Computed values

Crystal  Space group  Case  Theory  Remark  Surface energy σ [J m⁻²]
Ta1 Zn3  P63/mmc  (0001) slab, t_film = 11.1 Å  SevenNet-l3i5 (machine-learned potential)  -  1.22
Ga2 Ti1  I41/amd  (001) slab, t_film = 12.1 Å  HSEsol  doubtful: it includes the strain energy of another functional's geometry  1.56
GeO2 (germanium oxide)  C2/m  (001) slab, t_film = 15.1 Å  MACE-MPA-0 (machine-learned potential)  -  0.56
Al1 Ru2 Sc3  P4/mmm  (101) slab, t_film = 12.3 Å  r2SCAN  -  2.09
Cu4 Pd1 Zn5  P4/mmm  (110) slab, t_film = 4.2 Å  PBEsol  doubtful: the cells may differ in a second way, such as a distortion that only some of them made, so their differences needn't come from the stated change  1.34
Ir2 Rh1 Te6  C2/m  (110) slab, t_film = 7.9 Å  LDA  -  1.34
Ag1 Cu1 F6  R-3  (11-20) slab, t_film = 5.2 Å  PBEsol+U  doubtful: it includes the strain energy of another functional's geometry  0.33
N4 Nb1 Ta2 Zr1  P4mm  (110) slab, t_film = 4.4 Å  PBEsol  -  1.43
Al3 Pt2 Ru2 Ti1  P4mm  (110) slab, t_film = 10.9 Å  r2SCAN+SOC  doubtful: it includes the strain energy of another functional's geometry  1.83
Co5 Cu2  R-3m  (11-20) slab, t_film = 3.7 Å  r2SCAN+rVV10  doubtful: it includes the strain energy of another functional's geometry  2.64
B1 C2 Cs1 F8  P21/m  (010) slab, t_film = 11.3 Å  r2SCAN  -  0.10
D019 WIr3  -  (10-10) slab, t_film = 9.5 Å  LDA  doubtful: it includes the strain energy of another functional's geometry  3.84
Hf3Zr6N  Cmc21  (110) surface, 8.3 Å film  LDA  doubtful: it includes the strain energy of another functional's geometry  1.92
Hf1 Ni1 Pd1  I4mm  (110) slab, t_film = 11.6 Å  PBEsol  -  1.77
Fe1 Mo1 Ni1 Rh1  I-4m2  (100) slab, t_film = 7.3 Å  r2SCAN  doubtful: it includes the strain energy of another functional's geometry  2.76
Ag4Al  I4/m  (100) surface, 9.5 Å film  r2SCAN+D4  -  1.40